Computed values

formula, space group, case, functional, remark, result
monoclinic hafnium(IV) oxide, -, "Sn_Hf-Nb_Hf complex, lowest-energy structure taken separately for each charge", r2SCAN, not checked against measurements, "relaxation volume ΔV_rel of the +1 charge state, Fermi energy at the valence band edge -2.7 Å^3; relaxation volume (charge state +1, electron reservoir at the CBM) -1.8 Å^3; biaxial strain coefficient of the formation energy ((001) plane, tensile strain positive) in charge state +1, Fermi energy at the valence-band maximum 124 meV/%; formation energy strain slope, uniaxial tension ∥ [100], q = +1, E_F − E_VBM = 0 58 meV/%"
β-trisilicon tetranitride, P63/m, "Si_N-Mg_Si complex, lowest-energy structure taken separately for each charge", DD-r²SCAN, not checked against measurements, "relaxation volume ΔV_rel of the +1 charge state, Fermi energy at the valence band edge 2.5 Å^3; relaxation volume (charge state +1, electron reservoir at the CBM) 4.8 Å^3; biaxial strain coefficient of the formation energy ((001) plane, tensile strain positive) in charge state +1, Fermi energy at the valence-band maximum -198 meV/%; strain sensitivity of the defect formation energy under [100] uniaxial tensile stress, signed minimum over orientations (q = +1, Fermi level at VBM) -115 meV/%; max. dE_f/dε over orientations (uniaxial stress ∥ [100], tensile ε > 0, q = +1, E_F = E_VBM) 2 meV/%"
4H-carborundum, P63mc, "O_C-Ge_Si complex, lowest-energy structure taken separately for each charge", HSE06, not checked against measurements, "defect relaxation volume for q = 0 5.0 Å^3; formation energy sensitivity to equibiaxial tensile strain in the (001) plane for the defect with charge 0, ∂E_form/∂ε -91 meV/%; rate of change of the formation energy with uniaxial-stress tensile strain along [100], q = 0, lowest value over orientations -112 meV/%; dE_f/dε for uniaxial stress ∥ [100] (ε > 0 in tension, q = 0, max. over orientations) 95 meV/%"
wurtzite aluminium nitride, P63mc, "Ti_Al-Si_Al complex, lowest-energy structure taken separately for each charge", r2SCAN, not checked against measurements, "relaxation volume ΔV_rel of the +1 charge state, Fermi energy at the valence band edge 1.4 Å^3; relaxation volume (charge state +1, electron reservoir at the CBM) 8.1 Å^3; biaxial strain coefficient of the formation energy ((001) plane, tensile strain positive) in charge state +1, Fermi energy at the valence-band maximum 21 meV/%; strain sensitivity of the defect formation energy under [100] uniaxial tensile stress, signed minimum over orientations (q = +1, Fermi level at VBM) -12 meV/%; max. dE_f/dε over orientations (uniaxial stress ∥ [100], tensile ε > 0, q = +1, E_F = E_VBM) 24 meV/%"
sinoite (disilicon dinitride oxide), -, "point defect Ca_i, in the most stable geometry along its diffusion pathway", PBEsol, not checked against measurements, "relaxation volume ΔV_rel of the +2 charge state, Fermi energy at the valence band edge -0.8 Å^3; relaxation volume (charge state +2, electron reservoir at the CBM) 20.0 Å^3"
bixbyite In2O3, Ia-3, "N on O's site next to Zn on In's site, in its lowest form at each charge", DD-r²SCAN, not checked against measurements, "relaxation volume ΔV_rel of the +2 charge state, Fermi energy at the valence band edge 4.6 Å^3; relaxation volume (charge state +2, electron reservoir at the CBM) 16.0 Å^3"
rhombohedral lanthanum aluminium oxide, R-3c, "Va_Al-Mg_Al complex, lowest-energy structure taken separately for each charge", DD-r²SCAN, "rough, as the host's stress is far from linear; the pair may not be bound; not checked against measurements", "relaxation volume ΔV_rel of the -4 charge state, Fermi energy at the valence band edge 17.3 Å^3; relaxation volume (charge state -4, electron reservoir at the CBM) 22.7 Å^3; biaxial strain coefficient of the formation energy ((001) plane, tensile strain positive) in charge state -4, Fermi energy at the valence-band maximum -337 meV/%; strain sensitivity of the defect formation energy under [100] uniaxial tensile stress, signed minimum over orientations (q = -4, Fermi level at VBM) -107 meV/%; max. dE_f/dε over orientations (uniaxial stress ∥ [100], tensile ε > 0, q = -4, E_F = E_VBM) -65 meV/%"
sphalerite-type cadmium(II) telluride, -, "Va_Cd-Cl_Te complex, lowest-energy structure taken separately for each charge", HSE06, not checked against measurements, "relaxation volume ΔV_rel of the +1 charge state, Fermi energy at the valence band edge -2.8 Å^3; relaxation volume (charge state +1, electron reservoir at the CBM) 10.9 Å^3; lowest (most negative or least positive) strain derivative of the formation energy among defect orientations, (001) biaxial tension, charge state +1, Fermi level at the valence band maximum -19 meV/%; maximum dE_f/dε over defect orientations for biaxial tensile strain in the (001) plane, q = +1, E_F at the VBM 54 meV/%; strain sensitivity of the defect formation energy under [110] uniaxial tensile stress, signed minimum over orientations (q = +1, Fermi level at VBM) -15 meV/%; max. dE_f/dε over orientations (uniaxial stress ∥ [110], tensile ε > 0, q = +1, E_F = E_VBM) 50 meV/%"
HfSiO4, I41/amd, "F on O's site next to N on O's site, in its lowest form at each charge", HSE06, the pair may not be bound; not checked against measurements, "relaxation volume ΔV_rel of the +2 charge state, Fermi energy at the valence band edge 3.8 Å^3; relaxation volume (charge state +2, electron reservoir at the CBM) 11.7 Å^3; biaxial strain coefficient of the formation energy ((001) plane, tensile strain positive) in charge state +2, Fermi energy at the valence-band maximum -11 meV/%; strain sensitivity of the defect formation energy under [100] uniaxial tensile stress, signed minimum over orientations (q = +2, Fermi level at VBM) -17 meV/%; max. dE_f/dε over orientations (uniaxial stress ∥ [100], tensile ε > 0, q = +2, E_F = E_VBM) 6 meV/%"
zincite (zinc monoxide), -, "S_O-Li_Zn complex, lowest-energy structure taken separately for each charge", HSE06, not checked against measurements, "relaxation volume ΔV_rel of the -1 charge state, Fermi energy at the valence band edge 7.8 Å^3; relaxation volume (charge state -1, electron reservoir at the CBM) 5.3 Å^3; biaxial strain coefficient of the formation energy ((001) plane, tensile strain positive) in charge state -1, Fermi energy at the valence-band maximum -66 meV/%; strain sensitivity of the defect formation energy under [100] uniaxial tensile stress, signed minimum over orientations (q = -1, Fermi level at VBM) -21 meV/%; max. dE_f/dε over orientations (uniaxial stress ∥ [100], tensile ε > 0, q = -1, E_F = E_VBM) -13 meV/%"
alpha-gallium mononitride, -, "Sn_Ga-O_N complex, lowest-energy structure taken separately for each charge", r2SCAN, the pair may not be bound; not checked against measurements, "relaxation volume ΔV_rel of the +2 charge state, Fermi energy at the valence band edge 8.9 Å^3; relaxation volume (charge state +2, electron reservoir at the CBM) 20.3 Å^3; biaxial strain coefficient of the formation energy ((001) plane, tensile strain positive) in charge state +2, Fermi energy at the valence-band maximum -235 meV/%; strain sensitivity of the defect formation energy under [100] uniaxial tensile stress, signed minimum over orientations (q = +2, Fermi level at VBM) -83 meV/%; max. dE_f/dε over orientations (uniaxial stress ∥ [100], tensile ε > 0, q = +2, E_F = E_VBM) -77 meV/%"
zinc-blende AlAs, F-43m, "interstitial In, in the lowest form on its migration path", HSE06, a rival form or path lies close; not checked against measurements, "relaxation volume ΔV_rel of the +1 charge state, Fermi energy at the valence band edge 24.7 Å^3; relaxation volume (charge state +1, electron reservoir at the CBM) 21.3 Å^3"
zincblende gallium monoarsenide, -, "Te_As-As_Ga complex, lowest-energy structure taken separately for each charge", r2SCAN, -, "relaxation volume ΔV_rel of the +1 charge state, Fermi energy at the valence band edge 17.1 Å^3; relaxation volume (charge state +1, electron reservoir at the CBM) 34.9 Å^3; biaxial strain coefficient of the formation energy ((001) plane, tensile strain positive) in charge state +1, Fermi energy at the valence-band maximum -89 meV/%; strain sensitivity of the defect formation energy under [110] uniaxial tensile stress, signed minimum over orientations (q = +1, Fermi level at VBM) -59 meV/%; max. dE_f/dε over orientations (uniaxial stress ∥ [110], tensile ε > 0, q = +1, E_F = E_VBM) -29 meV/%"
Cu2Al3, P-3m1, "C at a vacancy of Cu near Cu on Al's site, on one Al 2d site", r2SCAN, may depend on the cell's size, relaxation volume V_rel calculated with a supercell of 180 lattice sites -4.9 Å^3; shortest defect–Al distance 1.93 Å
diamond cubic elemental silicon, Fd-3m, "Zn_Si-Se_Si complex, lowest-energy structure taken separately for each charge", r2SCAN, -, "relaxation volume ΔV_rel of the +1 charge state, Fermi energy at the valence band edge 6.6 Å^3; relaxation volume (charge state +1, electron reservoir at the CBM) 3.8 Å^3; lowest (most negative or least positive) strain derivative of the formation energy among defect orientations, (001) biaxial tension, charge state +1, Fermi level at the valence band maximum -82 meV/%; maximum dE_f/dε over defect orientations for biaxial tensile strain in the (001) plane, q = +1, E_F at the VBM -34 meV/%; strain sensitivity of the defect formation energy under [110] uniaxial tensile stress, signed minimum over orientations (q = +1, Fermi level at VBM) -55 meV/%; max. dE_f/dε over orientations (uniaxial stress ∥ [110], tensile ε > 0, q = +1, E_F = E_VBM) 8 meV/%"
β-gallium sesquioxide, -, "vanadium replacing Ga, lowest-energy structure taken separately for each charge", DD-r²SCAN, not checked against measurements, "relaxation volume ΔV_rel of the +2 charge state, Fermi energy at the valence band edge 2.0 Å^3; relaxation volume (charge state +2, electron reservoir at the CBM) 16.4 Å^3; biaxial strain coefficient of the formation energy ((001) plane, tensile strain positive) in charge state +2, Fermi energy at the valence-band maximum -29 meV/%; formation energy strain slope, uniaxial tension ∥ [100], q = +2, E_F − E_VBM = 0 -16 meV/%"
TiB2 (titanium diboride), P6/mmm, "point defect Cl_i, Cl at its preferred site, with 1 B and 3 Ti in its coordination shell", r2SCAN, "rough, from a coarse k-mesh", trace of the relaxation volume tensor 21.8 Å^3
Hf2Si, I4/mcm, interstitial N next to a vacancy of Hf, r2SCAN, -, relaxation volume V_rel calculated with a supercell of 192 lattice sites 2.5 Å^3; shortest defect–Hf distance 2.02 Å; N–vacancy-centre distance 1.79 Å
α-aluminum(III) oxide, R-3c, "Va_Al-Y_Al complex, lowest-energy structure taken separately for each charge", DD-r²SCAN, not checked against measurements, "relaxation volume ΔV_rel of the -3 charge state, Fermi energy at the valence band edge 19.8 Å^3; relaxation volume (charge state -3, electron reservoir at the CBM) -4.3 Å^3; biaxial strain coefficient of the formation energy ((001) plane, tensile strain positive) in charge state -3, Fermi energy at the valence-band maximum -695 meV/%; strain sensitivity of the defect formation energy under [100] uniaxial tensile stress, signed minimum over orientations (q = -3, Fermi level at VBM) -287 meV/%; max. dE_f/dε over orientations (uniaxial stress ∥ [100], tensile ε > 0, q = -3, E_F = E_VBM) -179 meV/%"
NiSi2 (nickel disilicide), Fm-3m, "added Al atom, in a Si site, the original Si pushed off it", r2SCAN, the real crystal may never be dilute in its defects, relaxation volume V_rel calculated with a supercell of 192 lattice sites 23.7 Å^3; shortest defect–Ni distance 2.33 Å; net atomic charge of the Al defect atom from Bader analysis 2.13 e
ordered Hf0.5Zr0.5O2, Pc, "N_O-Ga_Hf complex, ordered alloy, ground-state structure in each charge state", HSE06, not checked against measurements, "relaxation volume ΔV_rel of the -2 charge state, Fermi energy at the valence band edge 2.7 Å^3; relaxation volume (charge state -2, electron reservoir at the CBM) -0.8 Å^3; biaxial strain coefficient of the formation energy ((001) plane, tensile strain positive) in charge state -2, Fermi energy at the valence-band maximum -9 meV/%; formation energy strain slope, uniaxial tension ∥ [100], q = -2, E_F − E_VBM = 0 37 meV/%"
Ti5Si3 (pentatitanium trisilicide), P63/mcm, "Br_i diffusion, at the highest-energy transition state for diffusion along [001], Br coordinated by 3 Ti", r2SCAN, "rough, from a coarse k-mesh", trace of the relaxation volume tensor 22.3 Å^3
zincblende boron nitride, -, "point defect Sb_i, in the most stable geometry along its diffusion pathway", r2SCAN, depends on the cell's size; a rival form or path lies close; not checked against measurements, "relaxation volume ΔV_rel of the +3 charge state, Fermi energy at the valence band edge 24.8 Å^3; relaxation volume (charge state +3, electron reservoir at the CBM) 26.4 Å^3"
monoclinic ZrO2, P21/c, "Ga on Zr's site next to Ta on Zr's site, in its lowest form at each charge", HSE06, not checked against measurements, "defect relaxation volume for q = 0 -6.4 Å^3; formation energy sensitivity to equibiaxial tensile strain in the (001) plane for the defect with charge 0, ∂E_form/∂ε 206 meV/%; strain derivative of the defect formation energy under uniaxial tension along [100], charge state 0 49 meV/%"
Pd (palladium), Fm-3m, "Br_i diffusion, highest-lying saddle configuration for diffusion in 3D, bromine neighboured by 6 Pd, host palladium dislodged from lattice sites", r2SCAN, "run without spin, though r2SCAN would give the crystal moments; rough, from a coarse k-mesh", trace of the relaxation volume tensor 32.2 Å^3
zinc-blende ZnS, F-43m, "Ag on Zn's site next to interstitial H, in its lowest form at each charge", HSE06, not checked against measurements, "defect relaxation volume for q = 0 16.0 Å^3; formation energy sensitivity to equibiaxial tensile strain in the (001) plane for the defect with charge 0, ∂E_form/∂ε -62 meV/%; rate of change of the formation energy with uniaxial-stress tensile strain along [110], q = 0, lowest value over orientations -34 meV/%; dE_f/dε for uniaxial stress ∥ [110] (ε > 0 in tension, q = 0, max. over orientations) -29 meV/%"
zincblende indium monophosphide, -, "Si_In-P_In complex, lowest-energy structure taken separately for each charge", HSE06, -, "relaxation volume ΔV_rel of the +2 charge state, Fermi energy at the valence band edge -24.4 Å^3; relaxation volume (charge state +2, electron reservoir at the CBM) 4.0 Å^3; lowest (most negative or least positive) strain derivative of the formation energy among defect orientations, (001) biaxial tension, charge state +2, Fermi level at the valence band maximum 68 meV/%; maximum dE_f/dε over defect orientations for biaxial tensile strain in the (001) plane, q = +2, E_F at the VBM 113 meV/%; strain sensitivity of the defect formation energy under [110] uniaxial tensile stress, signed minimum over orientations (q = +2, Fermi level at VBM) -11 meV/%; max. dE_f/dε over orientations (uniaxial stress ∥ [110], tensile ε > 0, q = +2, E_F = E_VBM) 81 meV/%"
ZrN, Fm-3m, "S trapped at a vacancy of N, S next to 6 Zr", r2SCAN, "rough, from a coarse k-mesh", trace of the relaxation volume tensor 11.2 Å^3
cubic yttrium sesquioxide, -, "point defect As_i, in the most stable geometry along its diffusion pathway", PBEsol, not checked against measurements, "relaxation volume ΔV_rel of the +3 charge state, Fermi energy at the valence band edge 12.3 Å^3; relaxation volume (charge state +3, electron reservoir at the CBM) 24.5 Å^3"
A-lanthanum sesquioxide, -, "Zr_La-Hf_La complex, lowest-energy structure taken separately for each charge", HSE06, not checked against measurements, "relaxation volume ΔV_rel of the -1 charge state, Fermi energy at the valence band edge -6.9 Å^3; relaxation volume (charge state -1, electron reservoir at the CBM) -7.8 Å^3"
diamond-cubic Ge, Fd-3m, "P on Ge's site next to Sb on Ge's site, in its lowest form at each charge", HSE06, the pair may not be bound, "relaxation volume ΔV_rel of the +2 charge state, Fermi energy at the valence band edge 10.3 Å^3; relaxation volume (charge state +2, electron reservoir at the CBM) 26.6 Å^3; biaxial strain coefficient of the formation energy ((001) plane, tensile strain positive) in charge state +2, Fermi energy at the valence-band maximum -61 meV/%; formation energy strain slope, uniaxial tension ∥ [110], q = +2, E_F − E_VBM = 0 -30 meV/%"
TiAlN2, I41/amd, "point defect B_i, B at its preferred site, with 3 N and 1 Al in its coordination shell", r2SCAN, "rough, from a coarse k-mesh", trace of the relaxation volume tensor 10.2 Å^3